Within ωB97X-D3(BJ), the gas-phase ligand exchange RuCl4 + Al(C2H5)3 → Ru(C2H5)Cl3 + Al(C2H5)2Cl (remark: a ground state's spin is unsure) is found to have a Ru-Cl distance (reacting bond in the first reactant) of 2.16 Å, a Ru-Cl Mayer bond order (reacting bond in the first reactant) of 1.10 and a Hirshfeld charge on the Ru in the first reactant of 0.51 e.
Within ωB97X-D3(BJ), the reactant complex of the gas-phase ligand exchange RuHCl(CO)3 + SiH4 → RuH2(CO)3 + SiH3Cl (singlet) is found to have a Ru-Cl distance (bond that the reaction breaks) of 2.40 Å, a Ru-Cl Mayer bond order (bond that the reaction breaks) of 0.72, a Si-H distance (bond that the reaction breaks) of 1.55 Å, a Si-H Mayer bond order (bond that the reaction breaks) of 0.65, a Ru-H distance (bond that the reaction forms) of 1.82 Å and a Ru-H Mayer bond order (bond that the reaction forms) of 0.30.